First-principles data

Calculations on the recoil ejection of Br from the surface of clean Si(100)-p(2×2) buckled-dimer surface after addition of 1.7 HBr per nm² (kick along the outward normal to the Br atom, which has 1 Br-Si bond to the surface and is outermost, 1.18 nm² cell at 0 K) with r2SCAN+rVV10 on r2SCAN geometries (remark: the same calculation in r2SCAN missed its lab check on differences between elements' cohesive energies) yield an unrelaxed removal energy of neutral Br (all atoms fixed) of 3.76 eV.
Calculations on an O atom (in C5H7O2; bonded to C, and to Hf of the surface; one of 2 alike) of reacted acetylacetone (enol) (split into C5H7O2 (on Hf) and H (on O)) on bare monoclinic HfO2(-111) (coverage 0.76 per nm²) with r2SCAN ΔSCF on r2SCAN+rVV10 geometries (remark: its lab check passed, but had no case like this; other products may be lower) yield a BE(O 1s) relative to E_vac of the surface prior to adsorption (single-line experimental calibration) of 536.79 eV, a binding energy offset of the oxygen 1s photoemission peak from the substrate's own peak of 1.31 eV, an initial-state part of BE(O 1s) − BE(substrate O 1s) of 0.53 eV and a relaxation contribution to the O 1s chemical shift with respect to the substrate peak of 0.78 eV.
Calculations on an O atom (bonded to 2 Ga and 1 Zn at 1.82 to 1.99 Å) in amorphous In-Ga-Zn oxide (In:Ga:Zn = 1:2:1) (defect-free, quenched sample 2) with r2SCAN (remark: such values missed their lab check; a learned potential made the glass) yield a C_Q (e²qQ/h) of ¹⁷O of 5.39 MHz and an EFG tensor asymmetry of 0.47.
With harmonic transition-state theory on RPBE//rev-vdW-DF2, we obtain for SiH3N(CH3)2(a) → SiH2N(CH3)2(a) + H(a) on the Si-terminated (111) face of NiSi2 (remark: the reactant is unbound in this method, so this means little) a decadic logarithm of the forward rate coefficient in s⁻¹ at 200 °C of 8.9, a decadic logarithm of the forward rate coefficient in s⁻¹ at 300 °C of 9.4 and a decadic logarithm of the forward rate coefficient in s⁻¹ at 400 °C of 9.8.
With LAK ΔSCF on r2SCAN geometries, we obtain for a Ga atom (with a share of the trapped electrons; neighbours O at 1.93, 2.02 and 2.05 Å; nearest metal Zn at 2.47 Å; 1.67 Å from the defect) at an O vacancy holding one H (charge -1; as H on metal; the missing O was bonded to 2 Ga and 1 Zn; nearest metals Zn at 1.5 Å, Ga at 1.7 Å, Ga at 2.1 Å, In at 3.3 Å and In at 3.8 Å) in InGaZnO4 (amorphous, low density, 5.24 g/cm³) (remark: not checked against measurements; a learned potential made the glass; metals trap two of the electrons, and in HSE06 such forms are almost never as stable as charge +1; without the cell's charged background, about 0.2 eV higher per unit of positive charge) a ΔEB(Ga 2p) with respect to the pristine-film Ga average of -0.45 eV.
With HSE06 on r2SCAN geometries, we obtain for an O atom (bonded to 3 Ga at 1.83 to 1.95 Å) in amorphous-phase Ga2O3 (defect-free, quenched sample 4) (remark: such values missed their lab check; a learned potential made the glass) a C_Q (e²qQ/h) of ¹⁷O of 7.01 MHz.
Calculations on the gas-phase dissociation AlMe(OSiH3) → Al(OSiH3) + CH3 with PBE0-D3(BJ)//ωB97X-D3(BJ) (remark: not checked against measurements) yield a ΔE_diss(0 K) of 1.48 eV.
Calculations on a missing O atom (v_O) in m-ZrO2 (charge -1, spin 1/2, on the O site with 4 Zr at a mean 2.21 Å, about C1 symmetry, nucleus: Zr with 6 O at 2.07 to 2.26 Å, 3.43 Å from the atom with the most spin) with HSE06 (remark: hardly checked against measurements for such a metal; much of the isotropic part may be the PAW potential's error; the isotropic part is numerically unsure by about 3 MHz; the orbital term is left out, and may be large; the isotropic part lacks core polarization) yield a ⁹¹Zr isotropic hyperfine coupling constant of -17.7 MHz.
Calculations on AuTl2 (space group I4/mcm) (r2SCAN structure) with r2SCAN + Boltzmann transport with a constant relaxation time (remark: this method missed its lab check on Hall coefficients for a constant mean free path) yield an ordinary Hall coefficient R0 at 295 K in a weak field parallel to a (negative for electron-like carriers) of -4.19 ×10⁻¹⁰ m³/C, a low-field ordinary Hall coefficient RH at 295 K for B ∥ c of -0.353 ×10⁻¹⁰ m³/C and a 295 K ordinary Hall coeff. (low field, avg. over directions, − for electrons, + for holes) of -2.91 ×10⁻¹⁰ m³/C.
Calculations on substitutional Zn at the Ir site 0.3 Å below the Al/Ir-terminated IrAl(110) surface with rev-vdW-DF2 yield a h_Zn above the clean-surface top atomic plane of 0.08 angstrom, a shift of Zn from its lattice site of 0.34 angstrom, a r(Zn–nearest Al) of 2.77 angstrom, a r(Zn–nearest Ir) of 2.78 angstrom, an atoms-in-molecules (AIM) charge of zinc of 0.00 e and a max. host atom displacement of 0.25 angstrom.
Calculations on Cr incorporated on the Si sublattice (Cr_Si) in quartz (SiO2) (space group P3221) (charge -1, spin 3/2, about C2 symmetry, nucleus: O with 2 Si at 1.61 to 1.63 Å, 4.4 Å from the atom with the most spin, mean of 2 alike) with PBEsol on HSE06 geometries yield an isotropic hyperfine parameter a for ¹⁷O of -0.93 MHz, an anisotropic part b of the ¹⁷O hyperfine interaction (A∥ = a_iso + 2b) of -0.23 MHz, a ¹⁷O quadrupole coupling constant of -4.73 MHz and an atomic spin population (Voronoi partitioning) of 0.003 electrons.
With optB88-vdW//r2SCAN+rVV10, we obtain for the reaction aniline → NHPh* + H* (by N-H scission) on Co native oxide surface model: wurtzite CoO(0001), 5.7 OH/nm², all bridging (1.40 nm² cell) (remark: not checked against measurements; this method nearly closes the oxide's gap) a ΔE, separated reactants → adsorbed products of -1.05 eV.
With r2SCAN, we obtain for a Cl–vacancy defect pair (Cl_Se–v_Se) in 2H-WSe2 (2H polytype, at the measured lattice, charge +1, atom: Se with 3 W at 2.52 to 2.53 Å and 1 Cl at 3.25 Å, 3.2 Å from the defect) a ground-state Bader charge of Se of -0.51 e and a change in Se Bader charge relative to the perfect crystal of 0.03 e.
With r2SCAN-D4//ωB97X-D3(BJ), we obtain for the gas-phase dissociative ionization e⁻ + 4-MeC6H4NH2 → C7H7⁺ (SMILES Cc1cc[c]cc1) + NH2 + 2 e⁻ (parent molecule: 4-methylaniline) a thermodynamic threshold energy at 0 K of 12.27 eV.
With r2SCAN-D4//ωB97X-D3(BJ), we obtain for the gas-phase ion-pair dissociation e⁻ + HOCH2CH2OH → HOCHCH2OH⁺ + H⁻ + e⁻ (parent molecule: ethylene glycol) (remark: not checked against measurements) a thermodynamic threshold energy at 0 K of 9.81 eV.
Calculations on the gas-phase dissociative ionization e⁻ + GaH2(OH) → GaH2⁺ + OH + 2 e⁻ with CCSD(T)//ωB97X-D3(BJ) (remark: not checked against measurements) yield a thermodynamic threshold energy at 0 K of 11.67 eV.
With transition-state theory on ωB97M-V//r2SCAN+rVV10 with a CCSD(T) cluster correction, we obtain for the reaction N-H* + SiH(NMe2)3 → N-Si(NMe2)3* + H2 (first ligand exchange) on β-Si3N4(0001) substrate with reactive-site densities of 6.0 NH2/nm² and 6.0 NH/nm² (1.50 nm² cell) (remark: r2SCAN+rVV10 missed its lab check on barriers) a base-10 logarithm of the rate constant (s⁻¹) at 100 °C, with the adsorbed state as the initial state of -15.1, a base-10 logarithm of the rate constant (s⁻¹) at 200 °C, with the adsorbed state as the initial state of -9.3, a base-10 logarithm of the rate constant (s⁻¹) at 300 °C, with the adsorbed state as the initial state of -5.5 and a base-10 logarithm of the rate constant (s⁻¹) at 400 °C, with the adsorbed state as the initial state of -2.8.
Calculations on a missing Mg atom (v_Mg) in MgO (charge -1, spin 1/2, about C4v symmetry, nucleus: Mg with 6 O at 2.01 to 2.22 Å, 2.22 Å from the atom with the most spin) with DD-PBE0 on HSE06 geometries (remark: HSE06, which gave the structure, may spread the hole too far) yield a ²⁵Mg NQCC of 6.74 MHz and an atomic spin population (Voronoi partitioning) of 0.011 electrons.
With harmonic transition-state theory on rev-vdW-DF2, we obtain for the reaction BH3* → BH2* + H* on Rh(111) precovered with 1.3 acac per nm² (1.57 nm² cell, acac: acetylacetonate) (remark: this method missed its lab check on clean surfaces' barriers; any barrier to entering the layer is left out) a log10 of the reactive sticking probability at 300 °C, assuming no blocking by the layer of 0.0.
Calculations on the reaction Ti(N(CH3)2)2Cl2* + Al(N(CH3)2)2* → Al(N(CH3)2)2Cl* + Ti(N(CH3)2)2Cl* on Al-terminated Al3Ti(110) with RPBE//rev-vdW-DF2 (remark: this method puts whole depositions too far uphill) yield a ΔE_rxn (species adsorbed separately) of -0.30 eV.
With PBEsol, we obtain for N incorporated on the P sublattice (N_P) in zinc-blende AlP (neutral) a direction-independent on-site spring constant k of nitrogen of 12.0 eV/Å².
With HSE06 on r2SCAN geometries, we obtain for a Zn atom (bonded to 4 O; 2.58 Å from the defect) at interstitial H (charge -1; as a hydroxyl; nearest metals Zn at 2.4 Å, Zn at 2.5 Å, Zn at 2.6 Å, In at 2.8 Å and Zn at 3.1 Å) in amorphous InGaZnO_x (In/Ga/Zn molar ratio 1/1/2) (remark: such values missed their lab check; a learned potential made the glass; it may ionize in a larger cell; metals trap two of the electrons, and in HSE06 such forms are almost never as stable as charge +1) a C_Q(⁶⁷Zn) of -28.8 MHz.
Calculations on the reaction Ta(CH3CH(CH2)CH3)(CH3)3Cl* → Ta(CH3C(CH2)CH3)(CH3)3Cl* + H* on Al-terminated Al3Ta(110) with harmonic transition-state theory on rev-vdW-DF2 (remark: this method missed its lab check on barriers; further bonds break past the saddle) yield a decadic logarithm of the forward rate coefficient in s⁻¹ at 200 °C of 3.5, a decadic logarithm of the forward rate coefficient in s⁻¹ at 300 °C of 5.2, a decadic logarithm of the forward rate coefficient in s⁻¹ at 400 °C of 6.4 and a log10 of the reverse reaction rate per site in s⁻¹ at unit coverages and 300 °C of 10.1.
Calculations on wurtzite AlN with 12.5% Zn and 12.5% Sn on the cation sublattice (stress-free, one quasi-random Al36Zn6Sn6N48 cell) with r2SCAN yield a κ⊥ (static, perpendicular to c, fixed strain) of 8.93 and a static dielectric constant parallel to c at constant strain, ε∥^S of 10.61.
Calculations on the reaction Ni(acac)2* → Ni(acac)* + acac* on Ni/Si-terminated NiSi(111) (acac: acetylacetonate) with RPBE//rev-vdW-DF2 (remark: an adsorbed state has a lower form, perhaps behind a barrier; DFT didn't follow the whole path) yield an activation energy from the adsorbed reactant of 0.22 eV.
With harmonic transition-state theory on RPBE//rev-vdW-DF2, we obtain for the reaction NH3* + Cl* → NH2* + HCl* on Si-terminated IrSi(011) (axes b < a < c) a log10 of the forward rate constant in s⁻¹ at 200 °C, per site at unit coverages of 1.2, a log10 of the forward rate constant in s⁻¹ at 300 °C, per site at unit coverages of 3.5, a log10 of the forward rate constant in s⁻¹ at 400 °C, per site at unit coverages of 5.1 and a log10 of the reverse reaction rate per site in s⁻¹ at unit coverages and 300 °C of 12.7.
Calculations on SiH2Cl2(ads) on Mo(111) with rev-vdW-DF2 (remark: this method missed its lab check; some starts fell apart, so it may be short-lived) yield an adsorption energy E_ads (negative = bound) of -2.00 eV and a reaction energy to form it from the gases HCl, SiH4 and H2 of -3.59 eV.
Calculations on Si at the coincidence interface of Rh(111) with N-terminated WC-type TaN(0001) (one solute atom per 1.00 nm², matched at 16:13 surface cells, rotated by 13.9°, TaN strained by 1.5% and 1.5%) with r2SCAN (remark: not checked against measurements; an idealized interface, with no sites tried inside the TaN) yield a segregation energy at the preferred site with respect to the substitutional position in bulk Rh (negative = exothermic) of -0.28 eV.
Calculations on the splitting of the silicon model compound SiH(SiH3)F-SiH3 at the Si-Si bond by the OH⁻ anion in water (3 further explicit waters, etchant at 1 mol/L, associative path) with PBE0-D3(BJ)/SMD//B3LYP-D4 (remark: this method missed its lab check; in ωB97M-V/SMD it lies below a neighboring minimum, so is no barrier from that side) yield a Gibbs free energy of the first transition state (Si-O bond formation and 2 H transfers) relative to the separated reactants at 25 °C of 32.2 kJ mol⁻¹ and a G(TS3, H transfer) − G(isolated reactants) at 25 °C of -2.9 kJ mol⁻¹.
With r2SCAN+rVV10, we obtain for single Cd atom on unsupported 1H-phase MoSe2 monolayer with one Mo atom removed (where it lands) (remark: this method missed its lab check) a magnitude of z relative to the sheet midplane of 0.00 angstrom.
Calculations on Al-substituted rutile TiO2 (16-f.u. supercell, 2 Al_Ti, 1 oxygen vacancy) (lowest arrangement found, (110) film clamped to the lattice of MoO2, space group P1, the ideal rutile cell's axes a ≤ b) with LDA (remark: the same calculation in r2SCAN+rVV10 missed its lab check; the rutile cell can't hold a distortion that may lower it; functionals disagree on whether it's polar; for one orientation of the dopants; the cell is polar, so this may be a frozen ferroelectric's response; r2SCAN+rVV10 missed a lab check of how strain shifts anatase's soft mode; undoped rutile TiO2 comes out much too soft) yield a soft-mode frequency along the a axis of 46 1/cm, an ω_soft (E ∥ b) of 46 1/cm, a soft-mode frequency ωs in the c direction of 46 1/cm, an a-axis soft-mode contribution normalized to the a-axis ionic dielectric constant of 0.26, a proportion of the ionic dielectric response along b arising from the soft phonon of 0.26 and a soft-mode fraction of the ionic dielectric constant along c of 0.26.
With PBE0-D3(BJ)/SMD//B3LYP-D4, we obtain for Ge-Si bond breaking by F⁻(aq) in SiGe modeled as a GeH(SiH3)2-SiH3 cluster (3 further explicit waters, etchant at 1 mol/L, direct path with no adduct) (remark: this method missed its lab check) a G_rel of the reactant complex (RC) at 25 °C, with the infinitely separated reactants set to zero of 35.3 kJ mol⁻¹, a Gibbs energy of the first transition state relative to the separated reactants (Ge-F forms, Ge-O forms and Ge-Si breaks, 25 °C) of 180.5 kJ/mol, a Gibbs free energy of the intermediate (bond cleaved, new group on the central atom) relative to the separated reactants at 25 °C of 181.0 kJ mol⁻¹, a Gibbs free energy of the second transition state (H transfer) relative to the separated reactants at 25 °C of 179.6 kJ mol⁻¹ and a Gibbs energy ΔG of the post-reactive complex relative to the reactants at infinite separation (25 °C) of 81.0 kJ mol⁻¹.